Calculated properties

Calculations on a Zn atom (neighbours O at 1.94, 2.00 and 2.03 Å; nearest metal Zn at 2.74 Å; 2.17 Å from the defect) at an O vacancy holding one H (charge 0; as H on metal; the missing O was bonded to 3 In and 1 Zn; nearest metals In at 1.8 Å, Zn at 2.2 Å, In at 2.5 Å, In at 2.7 Å and In at 2.8 Å) in InGaZnO$_{4}$ (amorphous, low density, 5.53 g/cm³) with r2SCAN (remark: not checked against measurements; a learned potential made the glass; it may ionize in a larger cell; the isotropic part lacks core polarization; this form is never the stable one in HSE06) yield a ⁶⁷Zn isotropic hf coupling of 250 MHz, a smallest-magnitude principal value of the ⁶⁷Zn hyperfine tensor of 237 MHz, a ⁶⁷Zn hyperfine coupling A$_{yy}$ (intermediate-magnitude principal value) of 242 MHz and a principal value of A(⁶⁷Zn) with the largest magnitude of 269 MHz.
With LAK on r²SCAN geometries, we obtain for a Zn atom (neighbours O at 1.94, 1.95, 1.96 and 2.21 Å; H at 1.78 Å; nearest metal Zn at 2.96 Å; 1.78 Å from the defect) at interstitial H (charge 0; as H on metal; nearest metals Zn at 1.8 Å, Zn at 1.8 Å, In at 2.1 Å, Zn at 2.9 Å and In at 3.5 Å) in amorphous multicomponent oxide with In, Ga and Zn cations in a mole ratio of 5:1:6 (remark: a learned potential made the glass; the structure isn't a minimum in HSE06; the isotropic part lacks core polarization; this form is never the stable one in HSE06) a ⁶⁷Zn isotropic hf coupling of -24.9 MHz, a smallest-magnitude principal value of the ⁶⁷Zn hyperfine tensor of -16.7 MHz, a ⁶⁷Zn hyperfine coupling A$_{yy}$ (intermediate-magnitude principal value) of -20.9 MHz and a principal value of A(⁶⁷Zn) with the largest magnitude of -37.0 MHz.
Calculations on a Zn atom (neighbours O at 1.92, 1.97, 2.03, 2.10 and 2.37 Å; nearest metal Zn at 3.00 Å; 4.25 Å from the defect) at an O vacancy holding two H (charge +1; as unbonded H and H on metal; the missing O was bonded to 3 Ga; nearest metals Ga at 1.7 Å, Ga at 2.1 Å, Ga at 2.5 Å, Ga at 3.0 Å and Ga at 3.4 Å) in a-Ga-Zn-O (cation ratio Ga:Zn = 5:1) with LAK on r²SCAN geometries (remark: a learned potential made the glass; the isotropic part lacks core polarization; this form is never the stable one in HSE06) yield a ⁶⁷Zn isotropic hf coupling of 6.0 MHz, a smallest-magnitude principal value of the ⁶⁷Zn hyperfine tensor of 5.3 MHz, a ⁶⁷Zn hyperfine coupling A$_{yy}$ (intermediate-magnitude principal value) of 5.6 MHz and a principal value of A(⁶⁷Zn) with the largest magnitude of 7.1 MHz.
With HSE06 on r²SCAN geometries, we obtain for a Zn atom (neighbours O at 1.90, 1.92, 1.94 and 2.12 Å; nearest metal Zn at 2.66 Å; 3.96 Å from the defect) at interstitial H (charge 0; as H on metal; nearest metals Zn at 1.7 Å, Zn at 2.0 Å, Zn at 3.0 Å, Zn at 3.2 Å and In at 3.3 Å) in amorphous multicomponent oxide with In, Ga and Zn cations in a mole ratio of 1:1:4 (remark: a learned potential made the glass; the structure isn't a minimum in HSE06; the isotropic part lacks core polarization; this form is never the stable one in HSE06) a ⁶⁷Zn isotropic hf coupling of -7.0 MHz, a smallest-magnitude principal value of the ⁶⁷Zn hyperfine tensor of -6.3 MHz, a ⁶⁷Zn hyperfine coupling A$_{yy}$ (intermediate-magnitude principal value) of -6.7 MHz and a principal value of A(⁶⁷Zn) with the largest magnitude of -7.9 MHz.
Calculations on a Zn atom (neighbours O at 1.89, 1.96, 2.06 and 2.15 Å; nearest metal Zn at 2.69 Å; 4.09 Å from the defect) at interstitial H (charge 0; as H on metal; nearest metals Zn at 1.6 Å, Zn at 1.7 Å, Zn at 2.6 Å, Zn at 2.7 Å and Ga at 3.3 Å) in amorphous Ga-Zn oxide (Ga:Zn = 1:5) with HSE06 on r²SCAN geometries (remark: a learned potential made the glass; the structure isn't a minimum in HSE06; the isotropic part lacks core polarization; this form is never the stable one in HSE06) yield a ⁶⁷Zn isotropic hf coupling of -9.6 MHz, a smallest-magnitude principal value of the ⁶⁷Zn hyperfine tensor of -8.3 MHz, a ⁶⁷Zn hyperfine coupling A$_{yy}$ (intermediate-magnitude principal value) of -9.2 MHz and a principal value of A(⁶⁷Zn) with the largest magnitude of -11.2 MHz.
Calculations on a Zn atom (neighbours O at 1.90, 1.98 and 2.10 Å; H at 1.68 Å; nearest metal Zn at 2.78 Å; 1.68 Å from the defect) at an O vacancy holding one H (charge 0; as H on metal; the missing O was bonded to 1 Ga and 3 Zn; nearest metals Ga at 2.0 Å, Zn at 2.0 Å, Zn at 2.3 Å, Zn at 2.6 Å and Ga at 3.5 Å) in a-Ga-Zn-O (cation ratio Ga:Zn = 1:2) with HSE06 on r²SCAN geometries (remark: not checked against measurements; a learned potential made the glass; the isotropic part lacks core polarization; this form is never the stable one in HSE06) yield a ⁶⁷Zn isotropic hf coupling of 15.6 MHz, a smallest-magnitude principal value of the ⁶⁷Zn hyperfine tensor of 14.2 MHz, a ⁶⁷Zn hyperfine coupling A$_{yy}$ (intermediate-magnitude principal value) of 14.6 MHz and a principal value of A(⁶⁷Zn) with the largest magnitude of 17.9 MHz.
Calculations on a Zn atom (neighbours O at 1.91, 1.95, 2.05 and 2.09 Å; nearest metal Ga at 2.85 Å; 5.24 Å from the defect) at an O vacancy holding one H (charge 0; as H on metal; the missing O was bonded to 2 Ga and 1 Zn; nearest metals Ga at 1.7 Å, Ga at 2.1 Å, Zn at 2.2 Å, Ga at 3.1 Å and Ga at 3.3 Å) in a-Ga-Zn-O (cation ratio Ga:Zn = 2:1) with LAK on r²SCAN geometries (remark: not checked against measurements; a learned potential made the glass; it may ionize in a larger cell; the isotropic part lacks core polarization; this form is never the stable one in HSE06) yield a ⁶⁷Zn isotropic hf coupling of 15.3 MHz, a smallest-magnitude principal value of the ⁶⁷Zn hyperfine tensor of 14.3 MHz, a ⁶⁷Zn hyperfine coupling A$_{yy}$ (intermediate-magnitude principal value) of 14.7 MHz and a principal value of A(⁶⁷Zn) with the largest magnitude of 17.0 MHz.
With HSE06 on r²SCAN geometries, we obtain for a Zn atom (neighbours O at 1.89, 1.89 and 1.91 Å; H at 1.86 Å; nearest metal Zn at 3.04 Å; 1.86 Å from the defect) at an O vacancy holding two H (charge +1; as H2; the missing O was bonded to 2 In, 1 Ga and 1 Zn; nearest metals Zn at 2.3 Å, In at 2.3 Å, In at 2.5 Å, Ga at 2.5 Å and In at 3.3 Å) in amorphous In-Ga-Zn oxide (In:Ga:Zn = 1:2:1) (remark: not checked against measurements; a learned potential made the glass; the isotropic part lacks core polarization; this form is never the stable one in HSE06) a ⁶⁷Zn isotropic hf coupling of 59.5 MHz, a smallest-magnitude principal value of the ⁶⁷Zn hyperfine tensor of 52.1 MHz, a ⁶⁷Zn hyperfine coupling A$_{yy}$ (intermediate-magnitude principal value) of 53.8 MHz and a principal value of A(⁶⁷Zn) with the largest magnitude of 72.5 MHz.
Calculations on a Zn atom (neighbours O at 1.91, 1.97 and 2.00 Å; H at 1.64 Å; nearest metal Zn at 2.72 Å; 1.64 Å from the defect) at an O vacancy holding one H (charge 0; as H on metal; the missing O was bonded to 1 In and 3 Zn; nearest metals Zn at 2.0 Å, Zn at 2.2 Å, Zn at 2.3 Å, In at 2.4 Å and Zn at 2.7 Å) in amorphous In-Zn oxide (In:Zn = 1:2) with HSE06 on r²SCAN geometries (remark: not checked against measurements; a learned potential made the glass; it may ionize in a larger cell; the isotropic part lacks core polarization; this form is never the stable one in HSE06) yield a ⁶⁷Zn isotropic hf coupling of 12.3 MHz, a smallest-magnitude principal value of the ⁶⁷Zn hyperfine tensor of 11.2 MHz, a ⁶⁷Zn hyperfine coupling A$_{yy}$ (intermediate-magnitude principal value) of 11.4 MHz and a principal value of A(⁶⁷Zn) with the largest magnitude of 14.3 MHz.
Calculations on a Zn atom (neighbours O at 1.95, 2.01, 2.03 and 2.15 Å; nearest metal Zn at 2.79 Å; 3.93 Å from the defect) at interstitial H (charge 0; as H on metal; nearest metals Zn at 1.7 Å, Zn at 1.7 Å, Zn at 2.4 Å, Zn at 2.7 Å and Zn at 2.8 Å) in a-In-Zn-O (cation ratio In:Zn = 1:5) with r2SCAN (remark: a learned potential made the glass; the isotropic part lacks core polarization; this form is never the stable one in HSE06) yield a ⁶⁷Zn isotropic hf coupling of -7.7 MHz, a smallest-magnitude principal value of the ⁶⁷Zn hyperfine tensor of -6.0 MHz, a ⁶⁷Zn hyperfine coupling A$_{yy}$ (intermediate-magnitude principal value) of -7.8 MHz and a principal value of A(⁶⁷Zn) with the largest magnitude of -9.4 MHz.
With LAK on r²SCAN geometries, we obtain for a Zn atom (neighbours O at 1.92, 1.97, 2.00 and 2.18 Å; H at 1.72 Å; nearest metal Zn at 2.95 Å; 1.72 Å from the defect) at interstitial H (charge 0; as H on metal; nearest metals Zn at 1.7 Å, Zn at 1.8 Å, In at 2.4 Å, Zn at 3.2 Å and In at 3.3 Å) in a-In-Zn-O (cation ratio In:Zn = 1:1) (remark: a learned potential made the glass; the structure isn't a minimum in HSE06; the isotropic part lacks core polarization; this form is never the stable one in HSE06) a ⁶⁷Zn isotropic hf coupling of -37.4 MHz, a smallest-magnitude principal value of the ⁶⁷Zn hyperfine tensor of -26.1 MHz, a ⁶⁷Zn hyperfine coupling A$_{yy}$ (intermediate-magnitude principal value) of -30.8 MHz and a principal value of A(⁶⁷Zn) with the largest magnitude of -55.3 MHz.
With HSE06 on r²SCAN geometries, we obtain for a Zn atom (neighbours O at 1.95, 1.98, 2.04 and 2.05 Å; nearest metal Zn at 2.91 Å; 2.74 Å from the defect) at interstitial H (charge 0; as H on metal; nearest metals Zn at 1.8 Å, Zn at 2.4 Å, Zn at 2.4 Å, Zn at 2.7 Å and Zn at 3.1 Å) in amorphous multicomponent oxide with In, Ga and Zn cations in a mole ratio of 1:1:2 (remark: a learned potential made the glass; the isotropic part lacks core polarization; this form is never the stable one in HSE06) a ⁶⁷Zn isotropic hf coupling of -7.4 MHz, a smallest-magnitude principal value of the ⁶⁷Zn hyperfine tensor of -7.2 MHz, a ⁶⁷Zn hyperfine coupling A$_{yy}$ (intermediate-magnitude principal value) of -7.4 MHz and a principal value of A(⁶⁷Zn) with the largest magnitude of -7.6 MHz.